orthorhombic NdBiTeO6 (P212121), temperature: 300 | Boltzmann equation in r²SCAN | Tr(κ_L)/3 (r2SCAN, T = 300 K): 1.84 W/m·K | lattice thermal conductivity along the least conductive direction at 300 K (BTE, r2SCAN): 1.78 W/m·K | r2SCAN Boltzmann-transport lattice thermal conductivity anisotropy (highest/lowest direction) at 300 K: 1.06 | mode-averaged phonon linewidth normalized by frequency at 300 K with the r2SCAN meta-GGA: 2.5 % | relative coherence contribution to the lattice thermal conductivity at 300 K (BTE, r2SCAN): 20.65 %
spinel LiGaCr4O8 (310) surface | r²SCAN+U | E_surf: 1.6 J/m2
orthorhombic Ba2BiAlSe5 (Pnma) | DFT (r2SCAN) | theoretical bandgap: 2.4 eV
cubic Sc4ON3 (Pm-3m) | DFT (r2SCAN) | electrical resistivity due to phonon scattering at 300 K in the direction of highest conductivity, calculated with r²SCAN: 12.09 micro-ohm cm | resistivity anisotropy ρ_max/ρ_min (r2SCAN): 1.00 | r2SCAN electron-phonon resistivity at 77 K in the Ziman approximation: 0.29 micro-ohm cm | temperature coefficient of resistivity (TCR) due to electron-phonon scattering at 300 K, calculated with r2SCAN: 0.530 % per K | Drude momentum relaxation time at T = 300 K calculated with r²SCAN: 19.6 fs | Drude plasma frequency calculated with r2SCAN: 4.54 eV